First-principles data

With PBEsol, we obtain for monoclinic AlNbO4 in C2/m (shear strain of +3.6% between the [001] and [010] directions) (remark: doubtful) a m_e* of 1.30 m_0.

With PBE, we obtain for Ruddlesden-Popper Ba3Zr2S7 in I4/mmm a m_e* of 0.26 m_0.

With PBEsol, we obtain for ordered Ba0.5Sr0.5ZrO3 in P4/mmm a m_e* of 0.48 m_0.

Calculations on Cs2CuScCl6 in P-3m1 (-0.5% biaxial strain in the (11-20) plane) with PBEsol yield a m_e* of 1.47 m_0.

Calculations on ordered Ge0.4Si0.6O2 in C2 with PBEsol yield a m_e* of 0.70 m_0.

Calculations on WMo3SeTe7 in P3m1 (+0.75% biaxial strain in the (0001) plane) with rev-vdW-DF2 yield a m_e* of 0.46 m_0.

With WC, we obtain for ScAl3O6 in Cm (+3.6% biaxial strain parallel to (100), zero out-of-plane strain) a m_e* of 0.45 m_0.

Calculations on Sr2BN2Br in R-3m with PBE yield a m_e* of 0.38 m_0.

With r2SCAN+D3(BJ), we obtain for SCl in Aea2 a m_e* of 2.66 m_0.

With WC, we obtain for LuGa2AlS6 in R3 a m_e* of 0.38 m_0.

Calculations on Ba2ScTaO6 in P4/mmm with LDA (remark: doubtful) yield a m_e* of 0.42 m_0.

Calculations on KTlBr2 in P-3m1 with PBEsol yield a m_e* of 0.37 m_0.

Calculations on half-Heusler TaFeSb (+1.5% [110] uniaxial strain) with PBE (remark: doubtful) yield a m_e* of 0.35 m_0.

Calculations on an ultrathin sheet of GaTe with vdW-DF-cx yield a m_e* of 0.28 m_0.

Calculations on Li2NbAsO6 in R3 with PBEsol yield a m_e* of 1.11 m_0.

Calculations on ordered AgMg0.5Hg0.5AsS3 in P1 (+1.5% [100] uniaxial strain) with mBJ yield a m_e* of 0.68 m_0.